Calculated properties

molybdenite (molybdenum disulfide) (space group P63/mmc, hexagonal), palladium atom occupying a molybdenum lattice site (PdMo) by DD-RSH-CAM (remark: a less sure level; a lower state may be missing) -> classical barrier for nonradiative electron capture in the 0 charge state 0.89 eV, PL peak position for radiative electron capture by the 0 charge state 0.70 eV
amorphous In-Ga-O with In:Ga = 1:2, Ga atom (bonded to 4 O at 1.83 to 1.90 Å), quenched structure 7, no defects by r²SCAN (remark: such values missed their lab check; a learned potential made the glass) -> ⁷¹Ga quadrupole coupling C_Q (eQV_zz/h) -23.3 MHz, asymmetry parameter η of the electric field gradient tensor 0.52
β-gallium oxide, zinc–nitrogen complex (ZnGa–NO), +3 charge state, on 4-fold gallium and 3-fold oxygen sites, symmetry slightly lowered from Cs to C1 by r²SCAN -> average distance between the defect N atom and 2 neighboring O atoms 1.379 Å, net μ_spin 1 μ_B
amorphous In-Ga-O with In:Ga = 2:1, In atom (bonded to 5 O at 2.07 to 2.25 Å), quenched structure 5, no defects by HSE06 on r2SCAN geometries (remark: such values missed their lab check, which had only other elements; a learned potential made the glass) -> ¹¹⁵In nuclear quadrupole coupling constant (C_Q) 215 MHz
4-layer GaS in the AbbA-BaaB-AccA-CaaC stacking order, site order: bottom to top, uppercase = anion by HSE06 on r2SCAN+rVV10 geometries (remark: not checked against measurements) -> zone-center VBM energy with the top-side vacuum level set to zero -6.282 eV, contribution of layer 1 from the bottom to the valence band maximum 13 %, contribution of layer 2 from the bottom to the valence band maximum 37 %, contribution of layer 3 from the bottom to the valence band maximum 37 %, contribution of layer 4 from the bottom to the valence band maximum 13 %, CBM energy at the M point referenced to the top-surface vacuum level -3.734 eV
GeS2 glass, one CO molecule, site of lowest insertion energy in one supercell, nearest atom of the unperturbed glass 3.59 Å from its center, tightest contact O–S 3.32 Å, thermal motion neglected by r2SCAN+rVV10 (remark: a learned potential made the glass) -> maximum guest harmonic frequency in the frozen-host approximation 2170 cm-1, 2nd highest harmonic normal-mode frequency of the gas species with the glass network fixed 100 cm-1, 3rd highest harmonic frequency of the guest (host atoms fixed) 70 cm-1, 4th highest harmonic frequency of the guest (host atoms fixed) 50 cm-1, 5th highest harmonic frequency of the guest (host atoms fixed) 40 cm-1
an intermediate of the gas-phase ligand exchange B(CH2CH3)(CH3)2 + Zn(C2H5)2 → B(CH2CH3)2(CH3) + Zn(C2H5)(CH3), singlet, with both the old and the new bonds by ωB97M-V//ωB97X-D3(BJ) (remark: not checked against measurements) -> enthalpy relative to the separated reactants at 298 K -0.1 kJ/mol
amorphous multicomponent oxide with In, Ga and Zn cations in a mole ratio of 2:3:1, O atom (bonded to 1 In, 1 Ga and 1 Zn; 3.01 Å from the defect) at an O vacancy with one H 3.9 Å away (charge -1; as H on metal; the missing O was bonded to 1 In, 2 Ga and 1 Zn; the metals nearest to the vacant site are Zn at 1.5 Å, Ga at 1.8 Å, Ga at 2.1 Å, Zn at 2.6 Å and In at 3.6 Å) by r²SCAN (remark: not checked against measurements; a learned potential made the glass; metals trap two of the electrons, and in HSE06 such forms are almost never as stable as charge +1; without the cell's charged background, about 0.2 eV higher per unit of positive charge; with the core hole its sign may differ) -> initial-state contribution to the O 1s binding energy shift from the average over O atoms in the defect-free film -0.50 eV, initial-state O 1s core-level shift (CLS) from the same atom's binding energy in the pristine structure -0.18 eV
(101) surface of α-cristobalite SiO2 with a single-silanol density of 4.9 nm⁻², C atom (in C3H8O3V; bonded to 3 H and C; one of 2 alike) of the adsorbed product of the step O-VO(OiPr)2* + H2O → O-VO(OH)(OiPr)* + iPrOH (earlier: VO(OiPr)3 binds at O-H and loses OiPr as iPrOH), coverage 0.61 × 10¹⁴ cm⁻² by PBEsol ΔSCF on r2SCAN+rVV10 geometries (remark: its lab check passed, but had no case like this; the product may have lower forms) -> C 1s core ionization energy (relative to the vacuum level of the surface with no adsorbate, calibrated using one experimental peak) 290.08 eV
bare Si0.75Ge0.25(001)-2×1, band of the rock of AsH2 bonded to Si (one mode per cell) at the reacting site after the step AsH3(g) → AsH2* + H* (at the two atoms of one dimer (bare Si and bare Si)), 2.4 nm² supercell by rev-vdW-DF2 (remark: the product may have lower forms) -> ν̃_harm 608 cm-1
a shorted capacitor of tetragonal (P4mm) PbTiO3 (001) between Pt(001) electrodes, 17 cation planes thick, ending in TiO2, fcc Pt strained to fit the film, abrupt single-domain model, with Al in place of all the outermost cations at its top interface, polarized toward the top interface, reached by spontaneous reversal from the opposite polarity, planes counted from the interface that the polarization points away from by r2SCAN+rVV10 (remark: not checked against measurements) -> polar cation–anion off-centring along the film normal in cation layer 13 0.28 Å, polar cation–anion off-centring along the film normal in cation layer 14 0.36 Å, polar cation–anion off-centring along the film normal in cation layer 15 0.28 Å, polar cation–anion off-centring along the film normal in cation layer 16 0.35 Å, polar cation–anion off-centring along the film normal in cation layer 17 0.05 Å
monoclinic hafnium oxide (space group P21/c, monoclinic), vacancy–niobium complex (VO–NbHf), charge 0, spin 1/2, on the O site with 4 Hf at a mean 2.20 Å, about C1 symmetry, nucleus: Hf with 6 O at 2.02 to 2.26 Å, 3.33 Å from the atom with the most spin by HSE -> net unpaired spin inside the atomic Voronoi polyhedron -0.004 electrons, integrated d spin density inside the atomic PAW sphere 0.001 electrons
amorphous Ga-Zn-O with Ga:Zn = 1:5, metal with the most spin at an O vacancy holding one H (charge 0; with one electron trapped on metals) by LAK on r2SCAN geometries (remark: not checked against measurements; a learned potential made the glass; the isotropic part lacks core polarization; such forms are almost never the stable ones; some sites may ionize in a larger cell; some sites aren't minima in HSE06) -> mean ⁶⁹Ga Fermi-contact hyperfine coupling across 13 sites where that is Ga 1959 MHz, minimum ⁶⁹Ga A_iso over 13 sites where that is Ga 812 MHz, isotropic ⁶⁹Ga hyperfine coupling, highest of 13 sites where that is Ga 3625 MHz, site-to-site 1σ variation in the isotropic hyperfine coupling of ⁶⁹Ga over the 13 sites where that is Ga 835 MHz
the reaction SiH2I2* → SiH2I* + I* on Ru/Si-terminated CsCl-type RuSi(110) precovered with 14.4 Si per nm², 0.97 nm² cell by r2SCAN+rVV10//rev-vdW-DF2 (remark: not checked against measurements; the surface itself rearranges) -> ΔEr (each adsorbed species calculated separately) -0.60 eV
the reaction Mo(C6H6)(CO)3* → Mo(cyclo[CCHCHCHCHCH])(CO)3* + H* on Mo(110) precovered with 9.1 NH per nm², 1.75 nm² cell by RPBE//rev-vdW-DF2 (remark: the layer rearranges into a lower form than its reference; the barrier may be too high, as the path starts above the reactants' lowest state; counts from the reactant's rearranged layer; the top may be too high, as its layer is in a higher form than the reactant's) -> transition-state energy relative to the adsorbed reactant 1.63 eV
reaction HCOOH* + F* → HCOO* + HF* on Ru(0001) precovered with 11.8 F per nm², 1.02 nm² surface supercell by r2SCAN+rVV10//rev-vdW-DF2 (remark: the same calculation in rev-vdW-DF2 missed its lab check on clean surfaces' barriers; only an estimate, as no saddle converged; it binds differently on the clean surface) -> coverage-induced shift of the transition-state energy from its clean-surface value, both relative to the gas phase 1.63 eV
orthorhombic HfO2(100)/amorphous Al2O3 stack, O atom (bonded to 1 Al at 1.75 Å and 2 Hf at 2.10 to 2.13 Å; at the interface) in a stack by HSE06 ΔSCF (remark: atoms' shifts narrowly missed their lab check; one small model of the interface) -> core-level O 1s binding-energy shift (relative to the mean line inside the atom's own layer) -0.83 eV
gas-phase ion-pair formation e⁻ + Hf(OMe)4(OMe2) → Hf(OMe)3(OMe2)⁺ + OCH3⁻ + e⁻ by B2GP-PLYP-D3(BJ)//ωB97X-D3(BJ) (remark: not checked against measurements) -> Eth (thermochemical, 0 K) 7.66 eV
InGaZnO4 (space group P2/m), N on O's site next to N on O's site, Ga and Zn ordered in rows, charge +2, spin 1, on the O site with 2 Ga and 2 Zn at a mean 1.99 Å and the O site with 3 In and 1 Zn at a mean 2.12 Å, about C1 symmetry, nucleus: In with 5 O at 2.08 to 2.31 Å and 1 N at 2.22 Å, 2.22 Å from the atom with the most spin by DD-PBE0 on HSE06 geometries (remark: the ground state is unsure) -> ¹¹⁵In nuclear quadrupole coupling constant 154 MHz, net unpaired spin inside the atomic Voronoi polyhedron 0.038 electrons
H diffusion into the Rh(100) surface, most weakly bound H adatom at a coverage of 15.5 atoms/nm² (9 per cell), the rest remaining adsorbed, from its most stable surface site to its most stable subsurface site within 2.15 Å of the surface by RPBE on rescaled rev-vdW-DF2 geometries (remark: not checked against measurements) -> effective barrier for the overall process, ZPE not included 0.79 eV
clean (110)-oriented In0.5Ga0.5As surface, O atom (bonded to H and C) of intact adsorbed acetic acid, coverage 0.69 × 10¹⁴ cm⁻² by r2SCAN on r2SCAN+rVV10 geometries (remark: the alloy is an ordered stand-in) -> ground-state q_Bader(O) -1.21 e
perovskite cell of 8 CaTiO3 units with 1 of its calcium atoms replaced by zinc, stress-free cell, symmetry Pm by r2SCAN+rVV10 (remark: not checked against measurements) -> Zn-site ECoN 3.5, maximum deviation of zinc from its ideal crystallographic position 0.61 Å, average Ti–ligand bond length 1.943 Å, smallest nearest-neighbor distance around Ti 1.842 Å, Ti-site ECoN 5.7, maximum deviation of titanium from its ideal crystallographic position 0.17 Å
hydrogen-terminated silicon (100)-(2×1) with one hydrogen atom at each end of every dimer, band of the skeletal bend at C bonded to three C and Ru (the higher in wavenumber of 2 such; 2 modes per cell) at the reacting site after the step Si-H* + Ru(EtCp)(dmpd) → Si-Ru(EtCp)* + Hdmpd (dmpd = 2,4-dimethylpentadienyl), 1.2 nm² supercell by r2SCAN+rVV10 (remark: the product may have lower forms) -> intensity-weighted band centre (harmonic) 625 cm-1, harmonic wavenumber ν̃ of the deuterated analogue (D instead of H) 553 cm-1
magnesium oxide (space group Fm-3m, cubic), hydrogen–nitrogen complex (H_i–N_O), charge -1, spin 1/2, about Cs symmetry, nucleus: Mg with 1 H at 1.88 Å and 6 O at 2.08 to 2.19 Å, 1.88 Å from the atom with the most spin, mean of 2 alike by HSE (remark: this charge is never the stable one; the isotropic part lacks core polarization) -> ²⁵Mg Fermi contact term a_iso 2.56 MHz, ²⁵Mg axial hyperfine parameter b (A∥ = a + 2b) -0.68 MHz
gas-phase ion-pair dissociation e⁻ + MoCl5(NiPr2) → MoCl4(NiPr2)⁺ + Cl⁻ + e⁻ by ωB97M-V//ωB97X-D3(BJ) (remark: not checked against measurements; spin-contaminated) -> Eth (thermochemical, 0 K) 5.63 eV
N_O near the a-Al2O3/a-InGa3Zn2O8 interface, at a depth of 6.3 Å in amorphous InGa3Zn2O8 from interface 1, with 1 Ga, 2 In and 1 Zn nearest neighbors by r²SCAN (remark: one site in one model; includes a wider rearrangement of the stack; a lower state of another sort isn't counted; not converged with the cell's size; an unsure charge correction; its depth differs with its charge; the same calculation in HSE06 missed its lab check) -> effective correlation energy U for defect charge q = +3 0.77 eV
orthorhombic (Pca2_1) ZrO2(001) ferroelectric capacitor with W(110) electrodes at zero bias, 8 cation planes thick, bcc W strained to fit the film, abrupt single-domain model, polarization counted from cubic fluorite, polarized from bottom to top, with one O moved from the film's outermost layer into the electrode at the top interface, one per 80 Å², neutral cell by PBEsol on r2SCAN+rVV10 geometries (remark: the same calculation in r2SCAN+rVV10 missed its lab check) -> E(O moved into electrode) − E(O on its original site) 2.87 eV
polar orthorhombic HfO2 (space group 29) with cation-site Sc at 6.25% and compensating O vacancies on 1.56% of the O sublattice, (111) layer under equibiaxial strain of +2%, one Hf30Sc2O63 special quasi-random cell, domain-wall-free switching with interchange of spacer and polar sublayers by GGA-PBEsol (remark: not checked against measurements) -> energy offset of the reversed-polarization state from the starting state, without dopant migration 5.0 meV per formula unit, spontaneous polarization Ps (half the switched charge along c) 44.9 μC cm⁻²
an antiparallel bilayer of GaSe-type AlS on GaS sliding from AbbA BaaB to AbbA CbbC stacking, sites lettered from the bottom, anions in capitals, strained to a common lattice by optB86b-vdW (remark: not checked against measurements; this method probably binds layers somewhat too strongly) -> interlayer binding energy (in AbbA BaaB stacking) 19.32 meV/Å², sliding barrier per unit cell out of AbbA BaaB stacking 12.83 meV per unit cell, sliding barrier per area (out of AbbA BaaB stacking) 1.158 meV/Å², energy barrier for layer sliding from AbbA CbbC stacking 11.98 meV per unit cell
bare Cu(110), Si atom (in SiH3; bonded to 3 H, and to 5 Cu of the surface) of the adsorbed product of the step SiH4 → SiH3* + H*, coverage 0.93 per nm² by RPBE ΔSCF on r2SCAN+rVV10 geometries (remark: its lab check passed, but had no case like this; the product may have lower forms) -> EB(Si 2p3/2) (EF = 0, calibrated to one experimental line) 100.08 eV
amorphous multicomponent oxide with In, Ga and Zn cations in a mole ratio of 1:3:6, O vacancy with one H 2.3 Å away (charge 0; as H on metal; the missing O was bonded to 1 Ga and 2 Zn; the metals nearest to the vacant site are Ga at 1.7 Å, Zn at 1.8 Å, Zn at 2.2 Å, Zn at 2.6 Å and Ga at 3.2 Å) by HSE (remark: not checked against measurements; a learned potential made the glass) -> energy above the average of the two neighbouring charge states (positive values indicate a form that is never stable) 0.76 eV
dissociation of adsorbed Al(C2H5)Cl into adsorbed AlCl and C2H5 on the Al-terminated NiAl(100) surface by RPBE//rev-vdW-DF2 (remark: this method puts whole depositions too far uphill) -> ΔEr (each adsorbed species calculated separately) -0.60 eV